Simulation summary

HISS gives an O2 molecule at an interstitial site in amorphous InGaZnO with an In:Ga:Zn ratio of 1:3:2 (at a site beside a void where it rests at charge 0 as a triplet O2 molecule, with O bonded to no metal, and O bonded to no metal, Fermi level at the conduction band minimum, against O2 gas) (remark: a learned potential made the glass; not checked against measurements, and a related check on crystals missed; without dispersion; one site in one model) a formation energy of the defect in the 0 charge state of 1.06 eV, a formation energy of the defect in the -1 charge state of -0.06 eV and a formation energy of the defect in the -2 charge state of -0.86 eV. r2SCAN with HSE06 band edges gives the Fe_i defect in boron carbide in Cm, no. 8 (remark: a lower state may be missing; less sure for a partly filled d or f shell; the host's gap may be too narrow) an E(2+/1+) - E_VBM of 0.42 eV, an E_CBM - E(2+/1+) of 3.38 eV, an E(1+/0) - E_VBM of 1.83 eV, an E_CBM - E(1+/0) of 1.97 eV, an E(0/1−) - E_VBM of 2.82 eV and an E_CBM - E(0/1−) of 0.98 eV. LAK on r2SCAN geometries gives an O atom (neighbours Ga at 1.83 Å (which has 4 O), In at 2.20 Å (5 O), In at 2.26 Å (7 O), In at 2.41 Å (5 O); 3.68 Å from the defect) at an O vacancy holding one H (charge 0; as H on metal; the missing O was bonded to 1 In, 1 Ga and 2 Zn; nearest metals Zn at 1.7 Å, In at 2.1 Å, Ga at 2.3 Å, Zn at 2.4 Å and In at 3.4 Å) in InGaZnO4 quenched into the amorphous state at 270 K ps⁻¹ (remark: a learned potential made the glass; it may ionize in a larger cell; this form is never the stable one in HSE06) a l = 0 component of the spin population in the atom's PAW augmentation sphere of 0.007 electrons and a p spin population ρp inside the atom's PAW sphere of 0.050 electrons. r2SCAN-D4/SMD//B3LYP-D4 predicts that the combined attack of HF and H3O⁺ on Si(OH)3-OH with Si–O bond breaking in aqueous medium (3 further explicit waters, etchant at 1 mol/L, its parts already together, an alternative to the lowest path found, associative path) (remark: this method missed its lab check) has an effective activation Gibbs energy at 25 °C (maximum rise above the lowest preceding minimum, reactants included) of 57.3 kJ/mol. RPBE//rev-vdW-DF2 predicts that SiO on Mo(111) (remark: the same calculation in rev-vdW-DF2 missed its lab check on binding energies) has a G_ads (harmonic), 10 Pa, 200 °C of -2.42 eV, a G_ads (harmonic), 10 Pa, 300 °C of -2.17 eV and a G_ads (harmonic), 10 Pa, 400 °C of -1.93 eV. scalar-relativistic CCSD(T) predicts that a free pair of neutral phosphorus and tantalum atoms (lowest electronic state found, relative to the separate atoms) (remark: not checked against measurements; lacks spin-orbit coupling, which matters here) has an interaction energy ΔE_int at 1.8 Å of -1.671 eV and an interaction energy ΔE_int at 2 Å of -3.926 eV. ωB97X-D3(BJ) gives gaseous SiBr⁺ (singlet, cation of: bromosilylidyne radical) a zero point energy (ZPE) of 0.034 eV and a vibrational frequency (harmonic) of 553 cm^-1. rev-vdW-DF2 predicts that the reaction MoCl4* + SiH3* → MoCl3* + SiH3Cl* on Si-terminated hexagonal MoSi2(10-11) (remark: this method puts whole depositions too far uphill; the surface itself rearranges) has a ΔrE for separately adsorbed species of -0.03 eV. PBEsol (partly with r2SCAN force constants) + T-matrix and Boltzmann transport gives the Se_Si defect in silicon (charge +1, 1 unpaired electron, no free-carrier scattering) (remark: the same calculation in r2SCAN missed its lab check on dopants that give free carriers; leaves out scattering by the defect's spin or reorientation; rough, as it's largely extrapolated to long waves; from a small supercell, whose images affect the defect strongly) a κph (T = 300 K, n_def = 1 × 10²¹ cm⁻³) of 25.3 W m⁻¹ K⁻¹. RPBE//r2SCAN+rVV10 gives the reaction 1/2 O2(g) → O(surface) on O-adsorbed TiN(100) (θ = 22.4 O/nm², initially adsorbate-free surface) (0.71 nm² cell) (remark: not checked against measurements; a rebuilt layer, which a real surface needn't reach; the slab may be too thin) an average ΔE of reaction over the coverage range from zero to the present coverage of -2.57 eV and an incremental reaction energy, averaged from 16.8 per nm² up to this coverage of -1.64 eV. r2SCAN+rVV10 gives amorphous TiO2 (remark: a learned potential made the glass) a mass density (ρm) of 3.83 g cm⁻³. RPBE//rev-vdW-DF2 predicts that the reaction Al(EtCp)I2* → Al(EtCp)I* + I* on Al/Co-terminated CoAl(110) (remark: this method puts whole depositions too far uphill; a bond is so stretched that an adsorbate may be little more than its pieces) has a ΔrE for separately adsorbed species of -0.28 eV. HISS predicts that a regular Si-Si bond near the interface of SiO2 on Si(001) under 1.5% biaxial compression (1.6 Å into the Si from interface 1, at a site bonded to 1 O + 3 Si) (remark: one site in one model; shallow levels aren't counted) has a stable defect charge state q from VBM to CBM of Si of 0.00 e. r2SCAN+rVV10 gives the band of the rock of CH2 bonded to C and N (mixed with the rock of CH3 bonded to C; the lower in wavenumber of 2 such; one mode per cell) at the reacting site after the step N-H* + Hf(NEtMe)4 → N-Hf(NEtMe)3* + HNEtMe on AlN(10-10), with one NH2 on each top Al and one H on each top N (0.9 nm² cell) (remark: noisy force constants; the product may have lower forms) a harmonic frequency ω of 809 cm^-1 and a harmonic frequency with H replaced by D of 593 cm^-1. rev-vdW-DF2 gives CH2OH(ads) → HCHO(ads) + H(ads) on the Rh(211) surface a d(O–H) at the transition state for the bond being cleaved of 1.43 Å, a magnitude of the TS imaginary frequency with the slab atoms held fixed of 1023 cm^-1, a net Bader charge of the adsorbate at the transition state of -0.21 e and a zero-point energy contribution to the forward activation barrier of -0.21 eV. rev-vdW-DF2 predicts that cleavage of chlorine from surface-bound RuCl2(CO)3, with RuCl(CO)3 and Cl both staying adsorbed, on RuAl(100) terminated by aluminum (remark: this method missed its lab check; it probably has a faster way to split; no saddle, as the path falls straight to the products) has an activation energy along the proposed path, from the adsorbed reactant of 0.17 eV and a barrier along the proposed path, relative to the gas-phase reactant of -4.29 eV.